Calculated properties

bare TiN(100), reaction Mo(CO)6 → Mo(CO)5* + CO* at a full inhibitor layer of ethanol (bound by EtOH → C2H5O* + ½ H2; 6.7 per nm²), less one molecule per cell,, 1.78 nm² cell
functional: r²SCAN+rVV10
Bader charge on the reacting Ti atom in the transition state: 1.87 e
Bader charge on the reacting Mo atom in the transition state: 1.42 e
Bader charge on the reacting C atom in the transition state: 0.68 e